compound & system & theory & remark & result \\
\hline
missing O atom with 2 H atoms added, near the boundary of amorphous Al2O3 on amorphous InGaZnO4 & z = 2.0 Å into amorphous Al2O3, with z = 0 at interface 2 & r2SCAN & one site in one model; the passivant doesn't stay bonded at the defect; its depth differs with its charge; this method missed its lab check & O–H separation at charge state +4 0.970 angstrom; harmonic O-H stretching-mode wavenumber (q = +4) 3662 1/cm; anharmonic O-H stretch vibration wavenumber, q = +4 3466 1/cm; harmonic O-D stretching-mode wavenumber in the +4 charge state 2666 1/cm; anharmonic O-D LVM wavenumber, q = +4 2562 1/cm \\
Sn on Ga's site with added H near the interface of amorphous SiO2 on amorphous InGaZnO4 (model 2) & z = 6.3 Å into amorphous InGaZnO4, with z = 0 at interface 1 & r2SCAN & one site in one model; this method missed its lab check & O–H separation at charge state +2 0.980 angstrom; harmonic O-H stretching-mode wavenumber (q = +2) 3433 1/cm; anharmonic O-H stretch vibration wavenumber, q = +2 3165 1/cm; harmonic O-D stretching-mode wavenumber in the +2 charge state 2499 1/cm; anharmonic O-D LVM wavenumber, q = +2 2359 1/cm \\
defect complex of an oxygen vacancy and an added hydrogen atom near the a-Al2O3/a-In3GaZn2O8 heterointerface & z = 0.4 Å into amorphous In3GaZn2O8, with z = 0 at interface 1 & r2SCAN & one site in one model; the passivant doesn't stay bonded at the defect; its depth differs with its charge; this method missed its lab check & O–H separation at charge state +3 0.965 angstrom; harmonic O-H stretching-mode wavenumber (q = +3) 3767 1/cm; anharmonic O-H stretch vibration wavenumber, q = +3 3592 1/cm; harmonic O-D stretching-mode wavenumber in the +3 charge state 2743 1/cm; anharmonic O-D LVM wavenumber, q = +3 2649 1/cm \\